Simulation summary

formula; symmetry; system; functional; remark; result
cyclic surface species cyclo[CH2CH2CH2CHCHCH] on the mixed nitrogen/titanium-terminated TiN(100) face; -; -; rev-vdW-DF2; this method missed its lab check; formation energy (against CH4(g) and H2(g)) 4.90 eV
Co(allyl)(g) → Co(g) + allyl(g); -; -; ωB97M-V//ωB97X-D3(BJ); not checked against measurements; bond dissociation energy at 0 K 1.96 eV
monoclinic ZrO2; -; H–Si complex (H_i–Si_Zr), charge +1, atom: O with 1 H at 0.99 Å, 3 Zr at 2.19 to 2.32 Å and 1 O at 2.68 Å, 1.0 Å from the defect; HSE06 ΔSCF on r2SCAN geometries; such values missed their lab check; "core-level O 1s binding-energy shift (relative to the same site in the perfect crystal) 1.43 eV; core-level O 1s binding-energy shift (relative to the mean over O's sites in the perfect crystal) 1.68 eV"
AlAs; F-43m; antiphase boundary on (110), after sliding sideways from the ideal structure, under 3% tensile strain along the plane's normal, counting the work against that constant stress; r2SCAN meta-GGA; -; expansion normal to the fault 0.113 Å
gas-phase reaction between BBr3 and CH3 yielding BBr2 and CH3Br by abstraction; -; -; ωB97X-D3(BJ); -; "reaction entropy at 298 K and 1 bar 19.7 J/(mol K); zero-point contribution to the reaction enthalpy 14.1 kJ/mol"
the reaction SiH2I* → SiH2* + I* on Si-terminated tetragonal MoSi2(112); -; -; optB88-vdW//rev-vdW-DF2; not checked against measurements; reaction energy (each species adsorbed separately) -0.42 eV
a-SiO2 (4.1 OH/nm²); -; "bis(acetylacetonato)dicarbonylruthenium adsorbed on a full inhibitor layer of (dimethylamino)trimethylsilane (bound by SiMe3(NMe2) + H* → SiC3H9* + C2H7N; 2.8 per nm²), 1.45 nm² cell, gas at 10 Pa"; transition-state theory on rev-vdW-DF2//r2SCAN+rVV10; "not checked against measurements; one patch of a glass that a learned potential made; the slab has a lower form; with estimated vibrations"; log10 of the equilibrium fractional coverage by the intact molecule, ignoring reactions (250 °C) -8.6
[SiF4(OH)2]2− in water; -; octahedral, singlet; B3LYP-D4/C-PCM with no outer waters; -; highest harmonic wavenumber 3836 cm-1
underdense amorphous InGaZnO4 of density 5.53 g/cm³; -; "O atom (of a hydroxyl; neighbours Ga at 1.84 Å (which has 5 O), Zn at 1.95 Å (4 O); H at 0.962 Å; 0.96 Å from the defect) at interstitial H (charge -1; as a hydroxyl; nearest metals Ga at 2.4 Å, Zn at 2.5 Å, Ga at 2.7 Å, In at 2.9 Å and Zn at 3.0 Å)"; LAK on r2SCAN geometries; "such values missed their lab check; a learned potential made the glass; metals trap two of the electrons, and in HSE06 such forms are almost never as stable as charge +1; includes a lasting rearrangement of the glass; the sign means little, as η is near 1"; "quadrupole coupling C_Q of ¹⁷O -7.09 MHz; field-gradient asymmetry η 0.75"
polar orthorhombic (Pca21) HfO2 with Ti on 25% of the cation sites; -; stress-free, one quasi-random Hf24Ti8O64 cell, uniform polarization reversal through the tetragonal structure; DFT-LDA; "not checked against measurements; the tetragonal structure is no minimum here, so the path may pass by others"; "switching barrier 64.2 meV per formula unit; energy of the reversed state relative to the start, with the dopants left in place -6.5 meV per formula unit; spontaneous polarization (half the charge switched along c) 59.6 μC/cm²"
the gas-phase dissociative electron attachment e⁻ + Zr(OH)4 → Zr(OH)3 + OH⁻; -; -; r2SCAN-D4//ωB97X-D3(BJ); not checked against measurements; thermochemical threshold energy at 0 K 3.63 eV
(benzene)(1,3-cyclohexadiene)ruthenium adsorbed on bare W(110); -; coverage 0.88 per nm², intact; r2SCAN+rVV10; partly dissociated, with a bond stretched by over 18%; "shortest bond from adsorbate Ru to surface W 2.62 Å; shortest bond from adsorbate C to surface W 2.23 Å; shortest bond from adsorbate H to surface W 2.06 Å; largest change in Ru-C bond length on adsorption 0.681 Å; largest change in C-H bond length on adsorption 0.113 Å; largest change in C-C bond length on adsorption 0.089 Å"